Simulation summary

compound & symmetry & theory & band gap Eg including spin-orbit coupling (r2SCAN) [eV] \\
\hline
C₁₄H₇N₃O₆ & No. 13 & r²SCAN + SOC & 2.36 \\
C₄H₆N₆O & No. 9 & r²SCAN + SOC & 4.43 \\
CaAl2O(BO3)2 & R-3c & r²SCAN + SOC & 5.46 \\
Na2Pb3HfS6 & C2/m & r²SCAN + SOC & 1.41 \\
Mg₂MoO₄(SeO₃) & No. 4 & r²SCAN + SOC & 4.32 \\
K₂Sc(CO₃)(PO₄) & No. 11 & r²SCAN + SOC & 5.03 \\
HgAuF₅ & No. 2 & r²SCAN + SOC & 1.73 \\
C₅H₅O₄Cl & No. 2 & r²SCAN + SOC & 3.78 \\
Ba₃Ti₂S₇ & No. 65 & r²SCAN + SOC & 0.13 \\
BaSrLaBiO6 & P222 & r²SCAN + SOC & 2.64 \\
Li₂SrGeSe₄ & No. 121 & r²SCAN + SOC & 1.68 \\
K₂ThS₃ & No. 12 & r²SCAN + SOC & 3.38 \\